Calculated properties

- orthorhombic ZrSi$_{2}$ in Cmcm, free-standing (010) slab, 2.48 nm thick,, 16 atomic layers thick, terminated on each side by Si 2.14 Å above the next Zr plane before relaxation, current in the [100] direction at 300 K: PBEsol + non-self-consistent spin-orbit coupling on rescaled r2SCAN geometries (remark: not checked against measurements) ballistic Landauer conductance per unit width at μ − E$_{F}$ = -0.2 eV 14.2 G₀/nm, ballistic Landauer conductance per unit width at μ − E$_{F}$ = -0.1 eV 13.4 G₀/nm, ballistic Landauer conductance per unit width at μ − E$_{F}$ = +0.1 eV 11.9 G₀/nm, ballistic Landauer conductance per unit width at μ − E$_{F}$ = +0.2 eV 12.5 G₀/nm
- tetragonal Al$_{3}$Hf in I4/mmm, free-standing (112) slab, 2.35 nm thick,, D0_22, 10 atomic layers thick, T = 300 K, transport along [11$\bar{1}$]: PBEsol on rescaled r2SCAN geometries (remark: not checked against measurements) ballistic Landauer conductance per unit width at μ − E$_{F}$ = -0.2 eV 11.1 G₀/nm, ballistic Landauer conductance per unit width at μ − E$_{F}$ = -0.1 eV 10.7 G₀/nm, ballistic Landauer conductance per unit width at μ − E$_{F}$ = +0.1 eV 10.2 G₀/nm, ballistic Landauer conductance per unit width at μ − E$_{F}$ = +0.2 eV 9.09 G₀/nm
- AuAl2 in Fm-3m, free-standing 0.69 nm thick (111) film, 6 atomic layers, both faces Al-terminated and cut 0.87 Å above the next Au layer, 300 K, current along [1-21]: PBEsol on rescaled r2SCAN geometries (remark: not checked against measurements) ballistic Landauer conductance per unit width at μ − E$_{F}$ = -0.2 eV 7.03 G₀/nm, ballistic Landauer conductance per unit width at μ − E$_{F}$ = -0.1 eV 6.26 G₀/nm, ballistic Landauer conductance per unit width at μ − E$_{F}$ = +0.1 eV 7.78 G₀/nm, ballistic Landauer conductance per unit width at μ − E$_{F}$ = +0.2 eV 6.84 G₀/nm